When an Ir_Pt center in tetragonal Pt₂Si (1 out of 16) is calculated with DFT-LDA (remark: doubtful: it includes the strain energy of another functional's geometry), the substitution energy is 0.2 eV.